Computed values

* bare Mo(110), surface Mo atom (bonded to 10 Mo, and to N and Si of the adsorbate; 0.2 Å above the adsorbate-free surface's top heavy atom; one of 2 alike) beside intact adsorbed SiH2(NHtBu)2, coverage 0.65 per nm²: r²SCAN+rVV10 (remark: at best metastable, as a reacted form is lower) shortest Mo–Mo bond 2.67 Å, largest bonded Mo–Mo distance 3.26 Å, molybdenum–nitrogen bond distance to the adsorbate 2.51 Å, molybdenum–silicon bond distance to the adsorbate 2.88 Å